Calculated properties

PBEsol+D4 run on Mg2SeTe in R-3m finished: direction-averaged hole mass mh (harmonic mean) = 0.301 m_e, GH = 39.63 GPa, Young's modulus E in the Hill approximation = 97.14 GPa, C11 = 110.5 GPa, C12 = 31.97 GPa
rev-vdW-DF2 run on CsIBr2 in R-3m finished: direction-averaged hole mass mh (harmonic mean) = 1.554 m_e
GGA-PBEsol run on YMoN3 in P21/m (remark: doubtful) finished: direction-averaged hole mass mh (harmonic mean) = 0.720 m_e
LDA run on AsSeCl in P2_1/m finished: direction-averaged hole mass mh (harmonic mean) = 1.053 m_e
MS-PBEl run on GaZnIrTi in F-43m finished: direction-averaged hole mass mh (harmonic mean) = 0.443 m_e
GGA-PBEsol run on AuAgY2Ba2Te6 in Amm2 finished: direction-averaged hole mass mh (harmonic mean) = 0.254 m_e, median photon energy of the optical transitions = 3.552 eV, mixing enthalpy with respect to Cmcm BaYAgTe3 and Cmcm BaYAuTe3 = -0.242 meV per atom
r²SCAN run on HgTl2Br4 in C2/m finished: direction-averaged hole mass mh (harmonic mean) = 0.940 m_e
GGA-PBEsol run on ordered Y3GaSe0.5S5.5 in Cm (remark: doubtful) finished: direction-averaged hole mass mh (harmonic mean) = 0.535 m_e